Computed values

crystal & symmetry & theory & mean density of states in a window of roughly ±0.4 eV centred on E$_F$ [states/eV per atom] \\
\hline
tetragonal Al$_2$RuSc$_3$ & P4/mmm, no. 123 & LDA & 0.419 \\